Simulation summary

- Mg-substituted polar orthorhombic Hf0.5Zr0.5O2 with Mg on 3.12% of cation sites and 1.56% of the O sites vacant to compensate it, (111) film at +2% biaxial strain, one quasi-random Zr16Hf15MgO63 cell: r²SCAN+rVV10 Bader charge of Mg (average) 1.77 e, Bader charge of Hf (average) 2.73 e, Bader charge of Zr (average) 2.69 e, Bader charge of O (average) -1.36 e
- antipolar orthorhombic (Pbca) ZrO2 doped with 3.12 cat.% Mg, charge-compensated by oxygen vacancies on 1.56% of the O sites, clamped to the polar phase's (111) plane at -3% biaxial strain, in its own lowest orientation, one quasi-random Zr31MgO63 cell: r²SCAN+rVV10 Bader charge of Mg (average) 1.76 e, Bader charge of Zr (average) 2.68 e, Bader charge of O (average) -1.35 e
- Mg-substituted polar orthorhombic HfO2 with Mg on 3.12% of cation sites and 1.56% of the O sites vacant to compensate it, clamped to the polar phase's (001) plane at -2% biaxial strain, in its own lowest orientation, one quasi-random Hf31MgO63 cell: r²SCAN+rVV10 Bader charge of Mg (average) 1.77 e, Bader charge of Hf (average) 2.73 e, Bader charge of O (average) -1.37 e